Calculated properties

Q: What does RPBE-D3//r²SCAN+rVV10 give for (2,4-dimethylpentadienyl)(ethylcyclopentadienyl)ruthenium adsorbed on β-Si3N4(0001) with 6.0 NH2 and 6.0 NH per nm² (coverage 0.67 per nm², intact) (remark: not checked against measurements)?
A: The adsorbate binding energy Eb (more negative = stronger binding) is -0.74 eV.

Q: What does rev-vdW-DF2//r²SCAN+rVV10 give for HfF₄ on the 2×1 reconstructed Si(100) surface terminated by one Cl per dimer atom (adsorbed as the whole molecule, 0.85 per square nanometre) (remark: not checked against measurements; at best metastable, as a reacted form is lower in r2SCAN+rVV10)?
A: The adsorbate binding energy Eb (more negative = stronger binding) is -0.37 eV.

Q: What does rev-vdW-DF2//r²SCAN+rVV10 give for adsorbed TiCl₄ on hydroxylated anatase-TiO₂(001), 4.7 terminal OH/nm² (adsorbed as the whole molecule, 0.78 per square nanometre) (remark: not checked against measurements; the real surface's reconstruction is left out; a bond of the surface opens)?
A: The adsorbate binding energy Eb (more negative = stronger binding) is -1.13 eV.

Q: What does optB88-vdW//rev-vdW-DF2 give for Mo(C₆H₆)₂* on C₆H₆-precovered Mo(110), 1.7 C₆H₆ nm⁻² (supercell area of 1.75 nm²) (remark: the same calculation in rev-vdW-DF2 missed its lab check on clean surfaces)?
A: The adsorption energy ΔE_ads (exothermic negative) is -1.40 eV and the shift in adsorption energy vs. the clean surface (positive if weaker) is 0.48 eV.

Task: estimate the r²SCAN+rVV10 result for NEt3 adsorbed on hydroxylated monoclinic HfO2(-111), with 2.3 terminal OH and 2.3 bridging OH per nm² (adsorbed as the whole molecule, 0.76 per square nanometre) (remark: not checked against measurements).
Answer: adsorbate binding energy Eb (more negative = stronger binding) -1.16 eV

Q: What does rev-vdW-DF2//r²SCAN+rVV10 give for AlMe2Cl adsorbed on α-quartz SiO2(10-10) with 7.6 vicinal silanols per nm² (adsorbed as the whole molecule, 0.76 per square nanometre) (remark: the same calculation in r2SCAN+rVV10 missed its lab check; counts from the monomer, though the vapour can be largely dimers)?
A: The adsorbate binding energy Eb (more negative = stronger binding) is -1.23 eV.

Task: estimate the optB88-vdW//rev-vdW-DF2 result for AlCpI2 adsorbed on Al/Ir-terminated IrAl(110) (remark: the same calculation in rev-vdW-DF2 missed its lab check; some starts fell apart, so it may be short-lived).
Answer: adsorption energy ΔE_ads (exothermic negative) -3.42 eV and formation energy relative to Al(s), CH₄(g), HI(g) and H₂(g) 0.26 eV

Task: estimate the r²SCAN+rVV10 result for SiH2(NHtBu)2 adsorbed on TiN(111), with a full layer of O in the places of the next N (coverage 0.68 per nm², intact) (remark: not checked against measurements; an idealized termination; at best metastable, as a reacted form is lower in r2SCAN+rVV10; a bond of the surface opens).
Answer: adsorbate binding energy Eb (more negative = stronger binding) -1.52 eV

Q: What does r²SCAN+rVV10 give for SF₆ adsorbate on a fluorinated α-Al₂O₃(0001) slab, 15.3 bridging F atoms/nm² (adsorbed as the whole molecule, 0.73 per square nanometre) (remark: not checked against measurements)?
A: The adsorbate binding energy Eb (more negative = stronger binding) is -0.24 eV.

Q: What does r²SCAN+rVV10//rev-vdW-DF2 give for Ru(EtCp)(dmpd) adsorbed on Ru(0001) precovered with 5.0 H per nm² (1.59 nm² cell, dmpd: 2,4-dimethylpentadienyl) (remark: the same calculation in rev-vdW-DF2 missed its lab check on clean surfaces; the search may have missed a lower arrangement of the layer)?
A: The adsorption energy ΔE_ads (exothermic negative) is -1.79 eV and the shift in adsorption energy vs. the clean surface (positive if weaker) is 0.14 eV.

Q: What does rev-vdW-DF2 give for Mn₂(CO)₁₀ adsorbate on the clean (111) surface of copper (adsorbed as the whole molecule, 0.67 per square nanometre) (remark: the same calculation in r2SCAN+rVV10 missed its lab check; at best metastable, as a reacted form is lower in r2SCAN+rVV10)?
A: The adsorbate binding energy Eb (more negative = stronger binding) is -0.40 eV.

Q: What does ωB97M-V//r²SCAN+rVV10 give for GaEt3 adsorbed on hydroxylated monoclinic ZrO2(-111), with 4.5 bridging OH per nm² (adsorbed as the whole molecule, 0.75 per square nanometre) (remark: not checked against measurements; a bond of the surface opens)?
A: The adsorbate binding energy Eb (more negative = stronger binding) is -1.64 eV.

Task: estimate the r²SCAN+rVV10 result for HCOOH on NH₂/OH/NH-terminated amorphous Si₂N₂O (1.7/3.4/3.4 groups per nm²) (adsorbed as the whole molecule, 0.85 per square nanometre) (remark: not checked against measurements; one small patch, and a learned potential made the glass; the surface is metastable, as it has a lower form).
Answer: adsorbate binding energy Eb (more negative = stronger binding) -0.96 eV

Q: What does RPBE//rev-vdW-DF2 give for CH₃CCH/δ-Ni₂Si(100) (Ni-terminated, axes b < a < c) (remark: the same calculation in rev-vdW-DF2 missed its lab check)?
A: The adsorption energy ΔE_ads (exothermic negative) is -1.13 eV and the E_f (vs. CH₄(g), H₂(g)) is 3.84 eV.

Q: What does RPBE//rev-vdW-DF2 give for Ir(CH2CHCH2)(CO)3 adsorbed on Ir(211) (remark: the same calculation in rev-vdW-DF2 missed its lab check; some starts fell apart, so it may be short-lived)?
A: The adsorption energy ΔE_ads (exothermic negative) is -1.72 eV and the formation energy relative to Ir(s), CH₄(g), H₂O(g) and H₂(g) is 8.20 eV.

Task: estimate the rev-vdW-DF2 result for CO/θ-CuAl₂(001) (Al-terminated) (remark: this method missed its lab check).
Answer: adsorption energy ΔE_ads (exothermic negative) -0.82 eV and reaction energy to form it from the gases CH₄, H₂O and H₂ 1.93 eV

Q: What does r²SCAN+rVV10//rev-vdW-DF2 give for Si(CH₃)₃(N(CH₃)₂) adsorbed on the W (110) facet (remark: the same calculation in rev-vdW-DF2 missed its lab check)?
A: The adsorption energy ΔE_ads (exothermic negative) is -1.38 eV and the formation energy referenced to gas-phase CH₄, NH₃, SiH₄ and H₂ is 1.10 eV.

Task: estimate the RPBE//rev-vdW-DF2 result for SiClF3 adsorbed on Si-terminated PtSi(011) (axes b < a < c) (remark: the same calculation in rev-vdW-DF2 missed its lab check).
Answer: adsorption energy ΔE_ads (exothermic negative) 0.14 eV and formation energy referenced to gas-phase HF, SiH₄, HCl and H₂ -4.02 eV

Task: estimate the HSE06-D3//r²SCAN+rVV10 result for GaEt3 adsorbed on bare Si0.5Ge0.5(100), with buckled dimers (p(2×2)) (adsorbed as the whole molecule, 0.82 per square nanometre) (remark: the same calculation in r2SCAN+rVV10 missed its lab check; one random arrangement of the alloy; at best metastable, as a reacted form is lower in r2SCAN+rVV10).
Answer: adsorbate binding energy Eb (more negative = stronger binding) -1.32 eV

Task: estimate the RPBE-D3//r²SCAN+rVV10 result for EtOH adsorbed on bare α-MoO3(010) (adsorbed as the whole molecule, 0.77 per square nanometre).
Answer: adsorbate binding energy Eb (more negative = stronger binding) -0.29 eV

Task: estimate the optB88-vdW//rev-vdW-DF2 result for H₂/C49-TiSi₂(021) (Si-terminated, a < c < b) (remark: the same calculation in rev-vdW-DF2 missed its lab check).
Answer: adsorption energy ΔE_ads (exothermic negative) -0.06 eV